FrEuSiS4 in P212121
functional: r²SCAN+rVV10
n(Eu 5d) per atom summed over filled states: 1.7
n(Eu 4f) per atom summed over filled states: 6.4
VBM-referenced center of mass of the occupied Eu 4f partial DOS: -0.94 eV
n(Si 3p) per atom summed over filled states: 2.2
n(S 3p) per atom summed over filled states: 4.7
VBM-referenced center of mass of the occupied S 3p partial DOS: -1.77 eV

cubic ScMnPd$_{2}$ in Fm$\bar{3}$m, No. 225
functional: DFT (r2SCAN)
n(Sc 3d) per atom summed over filled states: 1.8
centroid of the occupied Sc 3d PDOS (E$_{F}$ = 0): -2.75 eV
n(Mn 3d) per atom summed over filled states: 5.4
centroid of the occupied Mn 3d PDOS (E$_{F}$ = 0): -3.50 eV
n(Pd 4d) per atom summed over filled states: 9.3
centroid of the occupied Pd 4d PDOS (E$_{F}$ = 0): -3.59 eV

monoclinic Zr$_{2}$IrCu in P2$_{1}$/m, No. 11
functional: DFT (r2SCAN)
n(Zr 4d) per atom summed over filled states: 3.1
centroid of the occupied Zr 4d PDOS (E$_{F}$ = 0): -2.42 eV
n(Ir 5d) per atom summed over filled states: 8.0
centroid of the occupied Ir 5d PDOS (E$_{F}$ = 0): -3.25 eV
n(Cu 3d) per atom summed over filled states: 9.6
centroid of the occupied Cu 3d PDOS (E$_{F}$ = 0): -3.52 eV

hexagonal molybdenum ditelluride (MoTe$_{2}$) in P$\bar{6}$m2, No. 187
functional: r²SCAN+rVV10
n(Mo 4d) per atom summed over filled states: 5.4
VBM-referenced center of mass of the occupied Mo 4d partial DOS: -2.31 eV
n(Te 5s) per atom summed over filled states: 1.8
VBM-referenced center of mass of the occupied Te 5s partial DOS: -11.34 eV
n(Te 5p) per atom summed over filled states: 4.1
VBM-referenced center of mass of the occupied Te 5p partial DOS: -3.08 eV

triclinic C$_{22}$H$_{44}$N$_{2}$O$_{4}$ in P$\bar{1}$, No. 2
functional: r²SCAN+rVV10
n(N 2p) per atom summed over filled states: 3.8
VBM-referenced center of mass of the occupied N 2p partial DOS: -4.65 eV

tetragonal Ti$_{2}$Pd$_{9}$Sb in P4/mmm, No. 123
functional: DFT (r2SCAN)
n(Ti 3d) per atom summed over filled states: 2.6
centroid of the occupied Ti 3d PDOS (E$_{F}$ = 0): -2.85 eV
n(Pd 4d) per atom summed over filled states: 9.3
centroid of the occupied Pd 4d PDOS (E$_{F}$ = 0): -3.38 eV
n(Sb 5s) per atom summed over filled states: 1.6
centroid of the occupied Sb 5s PDOS (E$_{F}$ = 0): -10.07 eV

orthorhombic HfMnAl in Imma, No. 74
functional: DFT (r2SCAN)
n(Hf 5d) per atom summed over filled states: 3.1
centroid of the occupied Hf 5d PDOS (E$_{F}$ = 0): -1.78 eV
n(Mn 3d) per atom summed over filled states: 5.6
centroid of the occupied Mn 3d PDOS (E$_{F}$ = 0): -2.83 eV
n(Al 3p) per atom summed over filled states: 2.6
centroid of the occupied Al 3p PDOS (E$_{F}$ = 0): -3.16 eV

InGa3Sn in P-1
functional: DFT (r2SCAN)
n(In 5s) per atom summed over filled states: 1.3
centroid of the occupied In 5s PDOS (E$_{F}$ = 0): -4.63 eV
n(In 5p) per atom summed over filled states: 1.6
centroid of the occupied In 5p PDOS (E$_{F}$ = 0): -3.64 eV
n(Ga 4s) per atom summed over filled states: 1.2
centroid of the occupied Ga 4s PDOS (E$_{F}$ = 0): -5.71 eV

triclinic C$_{12}$H$_{20}$N$_{4}$O$_{2}$ in P$\bar{1}$, No. 2
functional: r²SCAN+rVV10
n(C 2p) per atom summed over filled states: 2.8
VBM-referenced center of mass of the occupied C 2p partial DOS: -5.76 eV
n(H 1s) per atom summed over filled states: 0.6
VBM-referenced center of mass of the occupied H 1s partial DOS: -5.86 eV
n(O 2p) per atom summed over filled states: 4.5
VBM-referenced center of mass of the occupied O 2p partial DOS: -4.68 eV

orthorhombic Cs$_{2}$Zn$_{3}$GeP$_{4}$ in C222, No. 21
functional: r²SCAN+rVV10
n(Cs 5p) per atom summed over filled states: 6.0
VBM-referenced center of mass of the occupied Cs 5p partial DOS: -9.01 eV
n(Zn 3d) per atom summed over filled states: 10
VBM-referenced center of mass of the occupied Zn 3d partial DOS: -7.14 eV
n(Ge 4s) per atom summed over filled states: 1.3
VBM-referenced center of mass of the occupied Ge 4s partial DOS: -9.95 eV

orthorhombic Ni$_{8}$Sn$_{2}$Sb in Immm, No. 71
functional: DFT (r2SCAN)
n(Ni 3d) per atom summed over filled states: 8.9
centroid of the occupied Ni 3d PDOS (E$_{F}$ = 0): -1.85 eV
n(Sn 5s) per atom summed over filled states: 1.4
centroid of the occupied Sn 5s PDOS (E$_{F}$ = 0): -8.43 eV
n(Sn 5p) per atom summed over filled states: 3.0
centroid of the occupied Sn 5p PDOS (E$_{F}$ = 0): -4.04 eV

CoIr3Ga4 in I4/mmm
functional: DFT (r2SCAN)
n(Ga 4p) per atom summed over filled states: 2.2
centroid of the occupied Ga 4p PDOS (E$_{F}$ = 0): -5.25 eV

Ba5Sr7 in C2/m
functional: DFT (r2SCAN)
n(Ba 5p) per atom summed over filled states: 6.0
centroid of the occupied Ba 5p PDOS (E$_{F}$ = 0): -14.63 eV

BiInO2 in P63/mmc
functional: DFT (r2SCAN)
n(In 5p) per atom summed over filled states: 0.7
centroid of the occupied In 5p PDOS (E$_{F}$ = 0): -5.18 eV
n(O 2p) per atom summed over filled states: 4.9
centroid of the occupied O 2p PDOS (E$_{F}$ = 0): -4.46 eV

Ag2Ni2PtO6 in C2/m
functional: r²SCAN+U
n(O 2p) per atom summed over filled states: 5.0
centroid of the occupied O 2p PDOS (E$_{F}$ = 0): -3.91 eV

RhCuGe in P4/nmm
functional: DFT (r2SCAN)
n(Ge 4p) per atom summed over filled states: 2.9
centroid of the occupied Ge 4p PDOS (E$_{F}$ = 0): -4.76 eV